Simulation summary

| Formula | Space group | Method | Result |
|---|---|---|---|
| YZr2Cu | P4mm | HISS+SOC | theoretical bandgap 0.00 eV |
| Au2CuSiTe4 | I-4, tetragonal | PET-OMat-S (machine-learned potential) | shear modulus (VRH average) 16.40 GPa; Young's modulus E in the Hill approximation 44.67 GPa; elastic tensor component C11 67.82 GPa; elastic tensor component C12 48.48 GPa; elastic tensor component C13 46.43 GPa; elastic tensor component C33 65.62 GPa |